Q: What does a mean-field microkinetic model on rev-vdW-DF2 (worse than guessing on published processes) give for thermal ALD of Cu on Cu(111) from Cu(dmap)2, then NH3 (doses: 10 Pa for 2 s then 100 Pa for 10 s, with 5 s purges, dmap: 1-dimethylamino-2-propoxide) (remark: this model missed its lab check; the precursor already loosens a ligand as it lands; the model has no sink for the precursor's carbon, so any that stays limits growth; unlimited, CVD-like growth from an endless supply of gas)?
A: The net growth per cycle (GPC) of Cu at 100 °C is 1000 atoms/nm², the net growth per cycle (GPC) of Cu at 200 °C is 14000 atoms/nm², the net growth per cycle (GPC) of Cu at 300 °C is 130000 atoms/nm² and the net growth per cycle (GPC) of Cu at 400 °C is 120000 atoms/nm².